Computed values

r²SCAN predicts that interstitial Mo in amorphous Na2Si2O5 (q = +1, average of the lowest-energy sites of the cells) (remark: this method missed its lab check; a learned potential made the glass) has a shortest interatomic distance from Mo of 2.04 Å.